Calculated properties

Ti2Nb3Mo4 (I4/mmm), (001) surface, slab: large
functional: DFT-r2SCAN
adsorption energy of O by r2SCAN: -2.229 eV

Sc2MgHf (P4/mmm), (001) surface
functional: DFT-r2SCAN
adsorption energy of O by r2SCAN: -3.908 eV

Ag7Al3 (C2/m)
functional: DFT-r2SCAN
adsorption energy of O by r2SCAN: -1.268 eV
adsorption energy of OOH by r2SCAN: 2.81 eV
adsorption energy of O less that of OOH by r2SCAN: -4.08 eV

Fe11Co5 (P4/mmm), (110) surface
functional: DFT-r2SCAN
adsorption energy of O by r2SCAN: -1.248 eV

ZrFeCo (Imma), (211) surface
functional: DFT-r2SCAN
adsorption energy of O by r2SCAN: -3.101 eV

Co2MnGe (P4/mmm), (111) surface, slab: large
functional: DFT-r2SCAN
adsorption energy of O by r2SCAN: -0.291 eV

Zr5C3N2 (R-3m), (10-110) surface
functional: DFT-r2SCAN
adsorption energy of O by r2SCAN: -0.31 eV

Ta8Zn (I4/mmm), (301) surface, slab: large
functional: DFT-r2SCAN
adsorption energy of O by r2SCAN: -2.969 eV

Fe5Ge2 (R-3m), (01-15) surface, slab: large
functional: DFT-r2SCAN
adsorption energy of O by r2SCAN: 0.069 eV

Zr2S3 (C2/m), (10-1) surface
functional: DFT-r2SCAN
adsorption energy of O by r2SCAN: -0.51 eV
adsorption energy of OH by r2SCAN: -1.03 eV
adsorption energy of O less that of OH by r2SCAN: 0.52 eV

Sc2CuSb4 (P-4m2), (001) surface
functional: DFT-r2SCAN
adsorption energy of O by r2SCAN: -0.814 eV

BaMg3Ga (I4mm), (001) surface, slab: large
functional: DFT-r2SCAN
adsorption energy of O by r2SCAN: -2.30 eV

KTa2Te4 (C2/m), (100) surface
functional: DFT-r2SCAN
adsorption energy of O by r2SCAN: 1.331 eV

Mn2FeSi (F-43m), (110) surface
functional: DFT-r2SCAN
adsorption energy of O by r2SCAN: -1.38 eV
adsorption energy of N by r2SCAN: -1.10 eV
adsorption energy of N less that of O by r2SCAN: 0.281 eV

TaNiP (Pnma), (210) surface
functional: DFT-r2SCAN
adsorption energy of O by r2SCAN: -0.92 eV
adsorption energy of C by r2SCAN: 2.11 eV
adsorption energy of C less that of O by r2SCAN: 3.031 eV

ScPtSi2 (Pnma), (100) surface, slab: large
functional: DFT-r2SCAN
adsorption energy of O by r2SCAN: -2.09 eV

SrCu3Si2 (C2/m), (201) surface, slab: large
functional: DFT-r2SCAN
adsorption energy of O by r2SCAN: -1.72 eV

Ti2Ta3Mo4 (I4/mmm), slab: large
functional: DFT-r2SCAN
remark: −2.67 eV on another face
adsorption energy of O by r2SCAN: -2.412 eV

D03-ordered triiron aluminide, (110) surface
functional: DFT-r2SCAN
adsorption energy of O by r2SCAN: -1.18 eV
adsorption energy of N by r2SCAN: -1.02 eV
adsorption energy of N less that of O by r2SCAN: 0.16 eV

NaTaSe2 (P63/mmc), (0001) surface
functional: DFT-r2SCAN
adsorption energy of O by r2SCAN: 1.282 eV

Fe3Ir (Fm-3m), (110) surface
functional: DFT-r2SCAN
adsorption energy of O by r2SCAN: -0.96 eV
adsorption energy of N by r2SCAN: -0.76 eV
adsorption energy of N less that of O by r2SCAN: 0.199 eV

HfCoGe (Pnma), (101) surface
functional: DFT-r2SCAN
adsorption energy of O by r2SCAN: -2.647 eV

G-phase Hf6Ni16Si7, (110) surface
functional: DFT-r2SCAN
adsorption energy of O by r2SCAN: -3.05 eV
adsorption energy of C by r2SCAN: 1.12 eV
adsorption energy of C less that of O by r2SCAN: 4.18 eV

Cu2SnTe2Se (Imm2)
functional: DFT-r2SCAN
remark: +1.36 eV on another face
adsorption energy of O by r2SCAN: 1.56 eV

GaHf3N2 (P63/mmc), (0001) surface, slab: large
functional: DFT-r2SCAN
adsorption energy of O by r2SCAN: -3.94 eV

inverse Heusler Fe2CoGa, (110) surface
functional: DFT-r2SCAN
adsorption energy of O by r2SCAN: -0.76 eV
adsorption energy of C by r2SCAN: 1.62 eV
adsorption energy of C less that of O by r2SCAN: 2.38 eV

Hf2Ge (I4/mcm)
functional: DFT-r2SCAN
adsorption energy of O by r2SCAN: -3.245 eV

molybdenum sesquisulfide (P21/m), (10-1) surface
functional: DFT-r2SCAN
adsorption energy of O by r2SCAN: 0.86 eV
adsorption energy of OH by r2SCAN: -0.15 eV
adsorption energy of O less that of OH by r2SCAN: 1.02 eV

Rh6CuGa5 (Cmmm), (010) surface, slab: large
functional: DFT-r2SCAN
adsorption energy of O by r2SCAN: 0.75 eV

Th2Fe3B6 (Cmmm), (221) surface
functional: DFT-r2SCAN
adsorption energy of O by r2SCAN: -1.716 eV

Fe5Ir3 (Cmmm), (001) surface
functional: DFT-r2SCAN
adsorption energy of O by r2SCAN: -0.83 eV
adsorption energy of N by r2SCAN: -0.68 eV
adsorption energy of N less that of O by r2SCAN: 0.151 eV

D03 Fe3Co, (110) surface
functional: DFT-r2SCAN
adsorption energy of O by r2SCAN: -1.243 eV